Calculated properties

trigonal SrRu2O6 (P-31m, No. 162), Sr vacancy hopping, ion charge: 2, path: the easiest
functional: HSE06 on a learned potential's paths
migration energy barrier: 2.22 eV

gallium monophosphide, Sb_i diffusion, singly negative
functional: HSE06
energy barrier for migration in three dimensions: 1.79 eV

hexagonal carborundum (P63mc, No. 186), Ru_i diffusion, 4H, net charge 0
functional: HSE06
E_m in the (0 0 1) plane: 1.70 eV

cubic yttrium aluminium garnet (Ia-3d, No. 230), Au_i diffusion, garnet, singly positive
functional: HSE06
3D migration energy barrier E_m: 0.86 eV

orthorhombic Pd2B (Pnnm, No. 58), Pd_i diffusion, path: the easiest
functional: r2SCAN on a learned potential's paths
migration energy barrier: 0.19 eV

orthorhombic diindium trioxide (Pbcn, No. 60), In vacancy hopping, ion charge: 3, path: the easiest
functional: HSE06 on a learned potential's paths
migration energy barrier: 0.89 eV

AlN, La migration by the vacancy mechanism, wurtzite, on Al's site, paired with a vacancy of Al, charge -3
functional: r2SCAN
remark: this method missed its lab check
E_m in the (0 0 1) plane: 3.27 eV

YOF (R-3m), Mg migration by the vacancy mechanism, rhombohedral, on Y's site, paired with a vacancy of Y, charge -4
functional: HSE06
remark: 1 of the search's elastic bands or relaxations gave no result, which could hide a lower path; The guest and the vacancy have formal charges of one sign, so they may repel, and be kept together only by the definition
E_m in the (0 0 1) plane: 2.84 eV
highest transition-state energy among solute hops: 1.96 eV